* FeCoP2 (P2_1/c, monoclinic): r2SCAN+DMFT at 600 K with no U on the anions and a fixed double counting DMFT luminous transmittance of a 10 nm thick metallic film 28 %, DMFT optical spectral weight below 0.5 eV relative to band theory 92 %, optical absorption coefficient α at λ = 5000 nm (DMFT) 23.3 per μm, reflectance at a wavelength of 5000 nm from dynamical mean-field theory 85 %, DMFT solar absorptance of a flat surface 52 %